Computed values

Calculations on ErPtSn in P-62m with r2SCAN yield a ρλ along the worst axis of 48.1 ×10⁻¹⁶ Ω m².